gaseous FeBr2, name: iron dibromide
functional: CCSD(T)//ωB97X-D3(BJ)
remark: not checked against measurements
vertical ionization energy: 9.87 eV
adiabatic ionization energy: 9.73 eV
vertical electron affinity: 2.09 eV
adiabatic electron affinity: 2.10 eV
anion vertical detachment energy: 2.14 eV